Calculated properties

DFT (r2SCAN) predicts that one impact of a neutral 25 eV Ar atom on amorphous Al2O3 with no surface termination (normal incidence (polar angle 0°), impact parameter 0.1 Å to the highest atom (O), 0.10 Å to top O and 1.49 Å to Al 0.5 Å below the top, slab temperature 0 K) (remark: not checked against measurements; one trajectory, not a mean; a learned potential made the glass) has an E_final − E_initial (relaxed slab + outgoing species at rest vs. untouched slab + free projectile) of 0.69 eV. DFT (r2SCAN) predicts that one impact of a neutral 5 eV O atom on rearranged amorphous Si3N4 with F and NH (θi = 0°, b = 1.77 Å from H at +0.7 Å and 1.30 Å from N at 0 Å relative to the top, T_slab = 0 K) (remark: not checked against measurements; one trajectory, not a mean; a learned potential made the glass) has a post-impact energy change, relaxed slab holding the O plus departed species at rest, referenced to the pristine slab plus free projectile of -1.04 eV. DFT (r2SCAN) gives one impact of a neutral 25 eV Ar atom on initially bare monoclinic HfO2(-111), after adding 10.7 HCl per nm² (incidence along the surface normal, lateral distance 1.65 Å to the Cl atom 1.4 Å below the top and 0.67 Å to the H atom 4.0 Å below the top, slab temperature 0 K) (remark: not checked against measurements; a longer run might end differently; one trajectory, not a mean) an E_final − E_initial (relaxed slab + outgoing species at rest vs. untouched slab + free projectile) of 2.62 eV. PBEsol on r²SCAN geometries gives one impact of a neutral 50 eV Ar atom on bare Si(100)-p(2×2) surface with asymmetric dimers (incident at 30° from the normal, on a line that passes 0.69 Å from Si at the top and 1.27 Å from Si 1.4 Å below the top, slab at 0 K) (remark: not checked against measurements; not converged with the k-mesh; one trajectory, not a mean) an E_final − E_initial (relaxed slab + outgoing species at rest vs. untouched slab + free projectile) of 7.37 eV.